Calculated properties

When InP (F-43m) (in biaxial tension in (111), equal strains in the plane, free along its normal) is calculated with HSE06 on r2SCAN geometries (remark: not checked against measurements), the estimated ideal biaxial strength σ_max at ε_peak(r2SCAN) is 12.6 GPa.

We ran HSE06-D3(BJ)//r2SCAN+rVV10 on MoO2Cl2 adsorbed on a full inhibitor layer of HCOOH (bound by HCOOH + OH* → CHO2* + H2O; 4.1 per nm²) on amorphous SiO2 surface with an OH density of 4.1 nm⁻² (simulation cell cross-section 1.45 nm²) (remark: not checked against measurements; one patch of a glass that a learned potential made; the slab has a lower form) and found that its molecular adsorption energy (negative if bound) is -1.00 eV.